1. WRu₆Al₅ (Cmmm): r2SCAN volume 13.5 Å³ per atom
2. GaAuTe2 (R-3m): r2SCAN calculated band gap 0.00 eV
3. TlCdCrI₆ (P312): PBEsol (remark: doubtful) hole mass (harmonic mean over directions) 0.724 m_e
4. PtCoGeSi (Pm): SevenNet-0 (machine-learned potential) shear modulus (Hill average) 40.62 GPa, Young's modulus (Hill average) 112.0 GPa, Poisson's ratio (Hill average) 0.379, longitudinal speed of sound in a polycrystal 4.464 km/s, transverse speed of sound in a polycrystal 1.970 km/s, elastic Debye temperature 274.2 K